According to rMS-RPBEl, Al4CoFe3 [P4/mmm] (at a pressure of 2 GPa) has a N(E) within ~0.2 eV of E_F of 0.795 states/eV per atom, a spin polarization around the Fermi energy of -68.05 % and a largest on-site spin moment of 0.812 μB.

According to HSE06, HgCd3Te4 [Fmm2] (under uniaxial strain of +1.5% in the [110] direction) has a volume of 36 Å3/atom.

According to r2SCAN-L, CsSrCaO6I [R3] (remark: doubtful: it includes the strain energy of another functional's geometry) has a formation energy of -1.8 eV atom⁻¹.

At the PBEsol level, Ta4Re3 [I4/mmm] shows a formation energy of -0.4 eV atom⁻¹.